RhIrO4 (Cmmm), neutral Ir vacancy, 24-atom cell by GGA-PBEsol -> mean radial shift ⟨Δr⟩ of the defect's first neighbours (negative if inward) 0.095 Å, maximum host-atom displacement 0.128 Å
In4SSe2Te (#160), neutral antisite S on the In sublattice (S(In)) (site 1 of 4), simulation box of 32 atoms by PBE+D3(BJ) -> mean radial shift ⟨Δr⟩ of the defect's first neighbours (negative if inward) 0.003 Å, maximum host-atom displacement 0.701 Å